DFT results

crystal  space group  theory  result
Sr2Cu3O4Cl2  I4/mmm  r²SCAN shifted to the HSE06 gap  calculated absorption threshold measured from the band-gap energy 1.12 eV; direct-transition absorption onset at α = 10 × 10⁴ cm⁻¹ 3.59 eV; absorption coefficient at 589 nm from direct transitions 0.00 per μm; theoretical maximum power conversion efficiency of a 0.5 μm thick solar cell from direct absorption 0.6 %
SrFePuO6  P-31c  r²SCAN+U  opposite-spin valence band edge below the VBM 0.33 eV; opposite-spin CBM relative to the overall CBM 0.20 eV
Na2GeBr4  Pbam  HSE06 hybrid DFT  calculated direct band gap 3.70 eV; calculated electronic band gap Eg with SOC included 3.40 eV
LiGdCu2F8  I222  r²SCAN shifted to the HSE06 gap  refractive index n (λ → ∞) 1.51; high-frequency dielectric constant 2.29; 589 nm refractive index 1.52; double refraction at long wavelengths 0.028; optical anisotropy Δn (589 nm) 0.029; Abbe number 81
TiMnPt6  No. 194  r2SCAN meta-GGA  net magnetization 0.0 μ_B/atom
Ca3Bi2  No. 167  r²SCAN shifted to the HSE06 gap + spin-orbit coupling  refractive index at 589 nm (E ⊥ c) 3.70; n (E ∥ c, λ = 589 nm) 3.59
KMnH2BP2O9  No. 14  r²SCAN+U shifted to the HSE06 gap  direct-transition absorption onset at α = 1 × 10⁴ cm⁻¹ 6.31 eV; calculated absorption threshold measured from the band-gap energy 0.63 eV; direct-transition absorption onset at α = 10 × 10⁴ cm⁻¹ 8.38 eV; absorption coefficient at 589 nm from direct transitions 0.00 per μm; theoretical maximum power conversion efficiency of a 0.5 μm thick solar cell from direct absorption 0.0 %
YNbPt2Sn2  No. 31  r2SCAN meta-GGA  Sn 5s orbital occupancy per atom 1.4; DOS-weighted average of E − E_VBM over occupied Sn 5s states -7.70 eV; Sn 5p orbital occupancy per atom 2.9; DOS-weighted average of E − E_VBM over occupied Sn 5p states -2.75 eV